DFT results

a vacuum-separated HfO2 (110) slab containing 2 cation planes and constructed from the tetragonal structure (space group P42/nmc) (indexed on a 3.6 × 3.6 × 5.2 Å cell, in-plane lattice relaxed, with areas as cut, bare, held to its symmetry) was studied in HSE06 on r2SCAN+rVV10 geometries (remark: not checked against measurements), where its E(parent bulk) − E(monoclinic P21/c bulk) equals 154.7 meV per cation.